Calculated properties

## Rb2TlGaSn4 in Cc, temperature: 600, bands: hse06, carriers: holes, doping: 19
strained cells' stresses (r²SCAN) results
input longitudinal modulus for the AMSET calculation: 61 GPa

## CaCo4Sb10Sn2 in P1, temperature: 300, bands: hse06, carriers: electrons, doping: 19
strained cells' stresses (r²SCAN+rVV10) results
input longitudinal modulus for the AMSET calculation: 178 GPa

## NaBiTeSe in R3m, temperature: 900, bands: hse06, carriers: holes, doping: 19
strained cells' stresses (r²SCAN) results
input longitudinal modulus for the AMSET calculation: 61 GPa

## BiCoZr in F-43m, temperature: 900, bands: hse06, carriers: holes, doping: 19
strained cells' stresses (r²SCAN) results
input longitudinal modulus for the AMSET calculation: 224 GPa

## CuAu-ordered copper indium sulfide
strained cells' stresses (r²SCAN) results
input longitudinal modulus for the AMSET calculation: 110 GPa

## Ag2MgSiSe4 in I-42m
strained cells' stresses (r²SCAN+rVV10) results
input longitudinal modulus for the AMSET calculation: 75 GPa

## Ag2MgGeTe4 in I-42m, temperature: 900, bands: hse06, carriers: holes, doping: 19
strained cells' stresses (r²SCAN) results
input longitudinal modulus for the AMSET calculation: 61 GPa

## AuGa2LiTe4 in I-4
strained cells' stresses (r²SCAN+rVV10) results
input longitudinal modulus for the AMSET calculation: 66 GPa

## NaSbSeTe in R3m, temperature: 900, bands: hse06, carriers: holes, doping: 19
strained cells' stresses (r²SCAN+rVV10) results
input longitudinal modulus for the AMSET calculation: 66 GPa

## BaBiKO7U in Ama2
strained cells' stresses (r²SCAN) results
input longitudinal modulus for the AMSET calculation: 158 GPa

## KGaSb4 in Pnma, temperature: 600, bands: hse06, carriers: electrons, doping: 19
strained cells' stresses (r²SCAN+rVV10) results
input longitudinal modulus for the AMSET calculation: 51 GPa

## Cu3Hg2Ga3Si4Te16 in P-4, temperature: 600, bands: hse06, carriers: electrons, doping: 19
strained cells' stresses (r²SCAN) results
input longitudinal modulus for the AMSET calculation: 57 GPa

## BeCdP4Si2 in I-4
strained cells' stresses (r²SCAN) results
input longitudinal modulus for the AMSET calculation: 164 GPa

## Au3TaTe4 in P-43m, temperature: 300, bands: hse06, carriers: holes, doping: 19
strained cells' stresses (r²SCAN+rVV10) results
input longitudinal modulus for the AMSET calculation: 56 GPa

## AlGaRb2Sn4 in Cc, temperature: 600, bands: hse06, carriers: holes, doping: 19
strained cells' stresses (r²SCAN) results
input longitudinal modulus for the AMSET calculation: 73 GPa

## digallium pentatelluride in Pnnm
strained cells' stresses (r²SCAN+rVV10) results
input longitudinal modulus for the AMSET calculation: 47 GPa

## Cu2O3Pd2 in I4_1/amd, temperature: 900, bands: hse06, carriers: electrons, doping: 19
strained cells' stresses (r²SCAN+U) results
input longitudinal modulus for the AMSET calculation: 176 GPa

## Cu2HgSiTe4 in I-42m, temperature: 600, bands: hse06, carriers: holes, doping: 19
strained cells' stresses (r²SCAN+rVV10) results
input longitudinal modulus for the AMSET calculation: 89 GPa

## As2S2Se in P2_1/c
strained cells' stresses (r²SCAN+rVV10) results
input longitudinal modulus for the AMSET calculation: 40 GPa

## TlCuO in P21/m
strained cells' stresses (r²SCAN+U) results
input longitudinal modulus for the AMSET calculation: 33 GPa

## AlGaIn2SiTe4 in P-3m1
strained cells' stresses (r²SCAN+rVV10) results
input longitudinal modulus for the AMSET calculation: 49 GPa

## Cu2SO4 in Fddd, temperature: 600, bands: hse06, carriers: holes, doping: 19
strained cells' stresses (r²SCAN+U) results
input longitudinal modulus for the AMSET calculation: 92 GPa

## PbMoO4 in I41/amd, temperature: 900, bands: hse06, carriers: electrons, doping: 19
strained cells' stresses (r²SCAN) results
input longitudinal modulus for the AMSET calculation: 91 GPa

## LiMoO2 in P-1, temperature: 900, bands: hse06, carriers: holes, doping: 19
strained cells' stresses (r²SCAN) results
input longitudinal modulus for the AMSET calculation: 304 GPa